First-principles data

Within r2SCAN+U, mercury cadmium plutonium oxide (HgCd2PuO6) (P1) is found to have a mean Bader basin volume (Hg) of 19.9 Å³, a mean Bader basin volume (Cd) of 15.6 Å³, a mean Bader basin volume (Pu) of 14.1 Å³ and a mean Bader basin volume (O) of 13.9 Å³.